Within DFT-r2SCAN, monoclinic RhAs2 (P2_1/c, No. 14) is found to have a first-neighbor distance r(Rh–As) of 2.42 Å and a NN As–As separation of 2.46 Å. Within DFT-r2SCAN, monoclinic Y3Ni4Ga2 (C2/m, No. 12) is found to have a first-neighbor distance r(Ni–Ga) of 2.40 Å and a first-neighbor distance r(Y–Ni) of 2.75 Å.